potassium aluminum gallium sulfide (K2AlGaS4) [No. 5], lattice fixed to that of Rb2AlGaS4 by DD-r²SCANH => calculated minimum direct band gap 5.406 eV
C9H7N5 [P-1], at 3 GPa by HSE06+D3 => first-shell H bond distance (max.) 1.087 Å, volumetric change -14.19 %
Hg1 Mg2 Se2 Te1 [No. 8] by DFT (PBEsol) => a-axis length 14.43 Å, b 4.376 Å, lattice parameter c 6.118 Å, crystallographic density D_x 5.077 g/cm^3, mean NN distance 2.618 Å, interaxial angle β in the conventional cell 115.1 degrees
As2 B1 In2 Sb1 [No. 44], +1% uniaxial deformation along [100] by r2SCAN meta-GGA => first-shell As bond distance (max.) 2.609 Å, average transverse strain -0.242 %
Au1 Ca1 Ge1 Na1 S4 [No. 5] by r2SCAN meta-GGA => hole effective mass m_h* harmonically averaged over directions 0.957 m_e
Ni3Ga intermetallic [No. 139], -0.75% uniaxial deformation along [110] by PET-MAD-S 1.6 (machine-learned potential) => strain-induced change in total energy 0.407 meV atom⁻¹, axial stress under uniaxial loading (tensile positive) -1.497 GPa
Ta2TiWCo8 intermetallic [No. 115] by PBEsol+SOC (remark: doubtful: the result may owe much to the strain of another method's geometry) => mean density of states in a window of roughly ±0.4 eV centred on E_F 1.542 states/eV per atom, maximum site-projected spin moment 0.573 μ_B, highest atom-resolved orbital moment m_L in absolute value 0.049 μ_B
Cu2 Ga3 Ni1 Sc2 Zr1 [No. 44] by HSE06 hybrid DFT (remark: doubtful: it includes the strain energy of another functional's geometry) => energy relative to the Amm2 ordering -1.187 meV atom⁻¹
calcium manganese phosphide (CaMn2P2) [No. 139], FM state by DFT (PBEsol) => mean atomic volume 14.4 Å³ per atom
Mg6 Pb2 S1 Se7 [No. 8] by HSE06 hybrid DFT => formation enthalpy -1.14 eV/atom
Ge4 N8 Si1 Sn1 [No. 82] by DFT (PBEsol) => lowest zone-center optical phonon frequency (negative if imaginary) 111.7 cm⁻¹, average electronic part of the relative permittivity 5.823, n_avg (long-wavelength limit, mean over directions) 2.413
As7 B3 Ga4 [No. 160], -2% isotropic strain within the (0001) plane by r2SCAN meta-GGA => calculated E_gap 0.52 eV
Sb1 Sc2 Se1 [No. 166] by MACE-MPA-0 (machine-learned potential) => mean atomic volume 23.0 Å³ per atom
indium aluminum antimonide (In2AlSb3) [No. 139], +1.5% uniaxial deformation along [110] by r2SCAN meta-GGA => average transverse strain -0.328 %
Mg3Pt2Cd2 intermetallic [No. 166] by HSE06 hybrid DFT => formation enthalpy -0.56 eV/atom
As4 S1 Te2 [No. 166] by r²SCAN+D3(BJ)-ATM => formation enthalpy -0.01 eV/atom
B1 Ga3 P4 [No. 121], 6 GPa by r2SCAN meta-GGA => hole effective mass m_h* harmonically averaged over directions 0.264 m_e
BaNiO2 [P3121] by HSE06 hybrid DFT => crystallographic density D_x 5.710 g/cm^3, mean NN distance 2.113 Å, a-axis length 5.819 Å, lattice parameter c 6.782 Å, mean distance between the nickel site and the 4 closest atoms 1.960 Å
MgCu2SiS4 [Pmn21], +0.5% biaxial strain in the (001) plane by HSE06 hybrid DFT => calculated minimum direct band gap 3.073 eV [experiment: unstrained MgCu2SiS4 (orthorhombic, Pmn21): band gap = 3.2 eV]
InSiO3 [P-31m] by SevenNet-l3i5 (machine-learned potential) => formation enthalpy -1.89 eV/atom
iridium nitride (IrN2) [No. 14], -2.25% isotropic strain within the (100) plane by DFT (PBEsol) => effective mass of electrons 1.71 m_e
InBPSb [P3m1] by HSE06 hybrid DFT => effective mass of electrons 0.26 m_e
Au2 Ge1 Se4 Zn1 [No. 31] by PET-OMAD-S (machine-learned potential) => bulk modulus B 35 GPa
P2 Si1 Zn1 [No. 33], uniaxial [100] strain of +1.5%, laterally clamped by r²SCANh => photon energy at which the absorption coefficient reaches 10 μm⁻¹ 3.414 eV, reflectivity at 589 nm 27.61 %, n at 589 nm 3.215, 589 nm extinction coefficient 0.000, n at 193 nm 2.185, 193 nm extinction coefficient 2.875 [experiment: unstrained P2 Si1 Zn1 (I-42d): refractive index = 3.06 (at 900 nm, in the basal plane, 300 K)]